First-principles data

At the r²SCAN+rVV10 level, Ru₄NiAl₂Ge₃ (space group Cm) shows an average DOS within approximately ±0.4 eV of the Fermi level of 0.372 states/eV per atom.
At the PBEsol level, a neutral V_Al center (next to 8 Al, 1 Nb and 3 Ti) in TiNbWAl₉ (space group Cm) (simulation box of 36 atoms) shows an average DOS within approximately ±0.4 eV of the Fermi level of 0.348 states/eV per atom.
According to PBEsol, Ta5Ti2C7 (space group R-3m) has an average DOS within approximately ±0.4 eV of the Fermi level of 0.298 states/eV per atom.
According to r2SCAN, CaMg₅Sn₆ (space group C2/m) has an average DOS within approximately ±0.4 eV of the Fermi level of 0.391 states/eV per atom.
At the HSE06 level, As substituting for S (next to 3 Re) in TaRe3S4Te4 (space group R3m) (1 in 16) shows an average DOS within approximately ±0.4 eV of the Fermi level of 0.282 states/eV per atom.
At the vdW-DF-C09 level, a neutral V_Pd center in Pt₅Pd₃ (space group R3̄m) (simulation box of 32 atoms) shows an average DOS within approximately ±0.4 eV of the Fermi level of 1.561 states/eV per atom.
At the HSE06 level, HfZrCr₄ (space group F4̄3m) shows an average DOS within approximately ±0.4 eV of the Fermi level of 0.501 states/eV per atom.
At the PBEsol level, BaMgSnAs₂ (space group Cc) shows an average DOS within approximately ±0.4 eV of the Fermi level of 0.134 states/eV per atom.
According to HSE06, a neutral V_Ba center in BaMn₂Sn₂ (space group I4/mmm) (simulation box of 25 atoms) has an average DOS within approximately ±0.4 eV of the Fermi level of 0.258 states/eV per atom, a net spin magnetic moment per cell of 0.000 Bohr magnetons and a highest spin moment of any atom of 4.352 Bohr magnetons.
At the r²SCAN+SOC level, Sn2Si6C7Ge (space group R3m) shows an average DOS within approximately ±0.4 eV of the Fermi level of 0.088 states/eV per atom.
At the r²SCAN+SOC level, a Zr_Hf center in Hf₂AlGe₄ (space group P4̄m2) (1/8 substitution) shows an average DOS within approximately ±0.4 eV of the Fermi level of 0.255 states/eV per atom.
At the r2SCAN level, Ni substituting for Al (site 3 of 4) in CaY3Al8 (space group R3m) (1 in 32) shows an average DOS within approximately ±0.4 eV of the Fermi level of 0.526 states/eV per atom.
According to r2SCAN, Hf₇TiRu₂ (space group P1) has an average DOS within approximately ±0.4 eV of the Fermi level of 0.967 states/eV per atom and an E_mix (ref. Ti₄Ru and Hf₄Ru, both I4/m) of 9.396 meV atom⁻¹.
At the PBEsol level, a neutral V_C center (site 2 of 3) in Ge₄Si₅C₃ (space group P3m1) (simulation box of 36 atoms) shows an average DOS within approximately ±0.4 eV of the Fermi level of 0.293 states/eV per atom.
According to OFR2, Sc₂IrO₆ (space group P4₂/mnm) has an average DOS within approximately ±0.4 eV of the Fermi level of 0.603 states/eV per atom.
According to MS2, Ge2SnSiC6 (space group Cm) has an average DOS within approximately ±0.4 eV of the Fermi level of 0.185 states/eV per atom.
According to r2SCAN, a Pt_Ti center in α-TiAu (1/16 substitution) has an average DOS within approximately ±0.4 eV of the Fermi level of 0.624 states/eV per atom.
At the r2SCAN level, a neutral Ti_Ta center in Ti₂TaAg₃Al₆ (space group I4mm) (simulation box of 48 atoms) shows an average DOS within approximately ±0.4 eV of the Fermi level of 0.603 states/eV per atom.
According to PBEsol, a neutral H interstitial in MgY3Sc3Se8 (space group R-3m) (30-atom cell) has an average DOS within approximately ±0.4 eV of the Fermi level of 0.307 states/eV per atom.
At the r2SCAN level, an Y_Sr center (12-fold site) in Sr₂Mg₅Si₃ (space group Cmm2) (1/6 substitution) shows an average DOS within approximately ±0.4 eV of the Fermi level of 0.285 states/eV per atom.
At the PBEsol level, Ta substituting for Mo in MoAgCl6 (space group R-3) (1 in 4) shows an average DOS within approximately ±0.4 eV of the Fermi level of 0.389 states/eV per atom, a spin polarization near E_F of 70.75 %, a net spin magnetic moment per cell of 2.999 Bohr magnetons and a highest spin moment of any atom of 0.844 Bohr magnetons.
According to PBEsol, Se substituting for B (site 1 of 2) in beta-MoB2 (space group R-3m) (1 in 16) has an average DOS within approximately ±0.4 eV of the Fermi level of 0.264 states/eV per atom.
At the r²SCAN+SOC level, a neutral Hᵢ center in K₂Mo₃As₃ (space group P6̄m2) (simulation box of 32 atoms) shows an average DOS within approximately ±0.4 eV of the Fermi level of 0.432 states/eV per atom.
According to PBEsol, Au substituting for Ag (11-fold site) in YAg6Al4 (space group P-6m2) (1 in 18) has an average DOS within approximately ±0.4 eV of the Fermi level of 0.337 states/eV per atom.